Cs2BaCaCl6 (space group Fm-3m) by DD-r2SCANH with spin-orbit coupling -> excess of the least direct gap over the band gap by DD-r2SCANH 0.00 eV
HgO₄Pt₃ (space group Cmmm, No. 65) by r2SCAN meta-GGA -> formation energy -0.5 eV/atom
chalcopyrite P₂SiZn (space group I4̄2d, No. 122) by HSE06 hybrid DFT -> calculated least direct gap 2.00 eV, density 3.38 g/cm³, energy above competing phases -145 meV/atom [measured: smallest direct gap 3.03 eV (80 K, thermoreflection), density 3.39 g/cm³ (X-ray)]
AgTeTl (space group P4/nmm, No. 129) by r2SCAN+rVV10 -> magnetic moment 0.0 μB/atom
AlSiTh (space group P6̄m2, No. 187) by r2SCAN meta-GGA -> magnetic moment 0.0 μB/atom
AsCuIn₂Te₂ (space group I4̄m2, No. 119) by HSE06 hybrid DFT -> calculated band gap 0.6 eV
CsAuO2 (space group Immm) by r2SCAN meta-GGA -> volume 25 Å³/atom
CsNaSe₃ (space group Cmc2₁, No. 36), treated as non-magnetic by r2SCAN+rVV10 -> shear modulus 11 GPa, Young's modulus 27 GPa
CdF₄Ni (space group P2/c, No. 13) by r2SCAN+U -> volume 13 Å³/atom
CuO (space group Cccm, No. 66), double counting: following, kelvin: 600 by PBEsol+DMFT at 600 K -> magnetic ions' share of the states at the poorer edge of the gap by DMFT, taken as 0 if there is no gap or a wide band sets it 43 %
CsI₅Tl₄ (space group P4/mmm, No. 123) by rev-vdW-DF2 -> magnetic moment 0.0 μB/atom
HOTl (space group P3m1, No. 156) by rev-vdW-DF2 -> formation energy -0.8 eV/atom [measured: HOTl (phase not stated): formation enthalpy -238.9 kJ/mol (298 K)]
CuLi₃S₂ (space group I4̄2d, No. 122) by HSE06 hybrid DFT -> magnetic moment 0.0 μB/atom
AlVN2 (space group P63/mmc) by r2SCAN meta-GGA -> shear modulus 266 GPa, Young's modulus 621 GPa
MgOsScSn (space group F4̄3m, No. 216) by r2SCAN meta-GGA -> calculated band gap 0.0 eV
BC₃N₃Sr₂ (space group P2₁/m, No. 11) by r2SCAN meta-GGA -> volume 16 Å³/atom
Gd4Mg2Ni2Ag (space group Cmmm) by r2SCAN meta-GGA -> energy above competing phases 24 meV/atom, states at Fermi level 0.87 per eV per atom
O₂S₃Sb₂Sr₂ (space group C2/c, No. 15) by r2SCAN meta-GGA -> magnetic moment 0.0 μB/atom
Al₂Li₄Os₅Ta₅ (space group I4̄2m, No. 121) by GGA-PBE -> calculated band gap 0.0 eV
Co₈Fe₇Sb (space group Pm3̄m, No. 221) by r2SCAN meta-GGA -> density 8.53 g/cm³, energy above competing phases 59 meV/atom, cohesive energy 4.71 eV/atom, states at Fermi level 0.40 per eV per atom
B₂CdO₄ (space group C2/c, No. 15) by HSE06 hybrid DFT -> volume 11 Å³/atom
CuGaS₄Sn (space group Imma, No. 74) by HSE06 hybrid DFT -> calculated least direct gap 1.61 eV
MnFe2Cl7 (space group P1) by r2SCAN+rVV10 -> largest atomic moment 4.27 μB, magnetisation 0.22 T, size of the spin polarisation at Fermi level 100 %, lead of parallel spins over the best other order -90 meV per magnetic atom
GaNb₂Ti₂ (space group I4/mmm, No. 139) by r2SCAN meta-GGA -> volume 17 Å³/atom
F₆GaTa (space group R3̄, No. 148) by r2SCAN+U -> density 4.27 g/cm³, energy above competing phases 42 meV/atom
MoO₃Tl (space group Fd3̄m, No. 227) by r2SCAN meta-GGA -> formation energy -1.7 eV/atom
InLu₃O₆ (space group R3̄, No. 148) by DFT-LDA -> magnetic moment 0.0 μB/atom
Zr2CS (space group R-3m) by r2SCAN meta-GGA -> density 6.07 g/cm³, energy above competing phases 40 meV/atom, cohesive energy 7.00 eV/atom, states at Fermi level 0.19 per eV per atom [measured: Zr2CS (P63/mmc): density 6.2 g/cm³ (theoretical density from lattice parameters)]
FeHNa₂O₃ (space group Cc, No. 9) by r2SCAN meta-GGA -> largest atomic moment 3.56 μB, magnetisation 0.00 T, lead of parallel spins over the best other order -186 meV per magnetic atom
AgAuRb₂ (space group Fm3̄m, No. 225) by r2SCAN meta-GGA -> magnetic moment 0.0 μB/atom
BiBr₃S₃Sc₂ (space group P2₁/m, No. 11) by r2SCAN+rVV10 -> density 4.30 g/cm³, energy above competing phases 37 meV/atom, cohesive energy 4.32 eV/atom
cubic Br₆K₂Te (space group Fm3̄m, No. 225) by the RPA on formation and cohesion (on PBEsol's orbitals) -> cohesive energy by the RPA 2.21 eV per atom, formation energy by the RPA -1.11 eV per atom